{"formula": "Cu3AuS2", "sg": "R-3m", "xc": "r2SCAN meta-GGA", "ΔE_hull [meV per atom]": 99, "cohesive energy of the solid [eV per atom]": 3.63, "density ρ [g cm⁻³]": 5.99, "energy of formation including the spin-orbit interaction [eV per atom]": -0.117}
{"formula": "monoclinic C14H12Cl2N2", "sg": "P2_1/c, #14", "xc": "r2SCAN+rVV10", "C–H nearest-neighbor distance [Å]": 1.08, "minimum N–N interatomic distance [Å]": 1.26, "minimum C–C interatomic distance [Å]": 1.38, "C–N nearest-neighbor distance [Å]": 1.40, "C–Cl nearest-neighbor distance [Å]": 1.73}